Calculated properties

crystal & space group & case & method & result \\
\hline
trigonal BInNP & #156 & at 12 GPa & PBE0 & calculated smallest direct gap 1.580 eV \\
IrPtGe2 & Pmn21 & at 6 GPa & PBEsol & density of states within about 0.2 eV of the Fermi level 0.145 states/eV per atom \\
NbWMoSi6 & Fmm2 & +0.8% biaxial strain in the (001) plane & PBEsol & calculated band gap 0.0 eV \\
rhombohedral MgS$_{4}$Sn$_{3}$ & #166 & - & PBE & density of states within about 0.2 eV of the Fermi level 0.023 states/eV per atom \\